- ordered In₀.₅Al₀.₅YN₂ (I4̄): r2SCAN lowest zone-center optical phonon frequency (negative if imaginary) 154.6 cm^-1
- ordered Sn₀.₁₂₅Si₀.₃₇₅Ge₀.₅ (R3m): GFN1-xTB (tight binding) (remark: doubtful: the gap is so narrow that the bands may be crossed or inverted) computed minimum direct energy gap 0.632 eV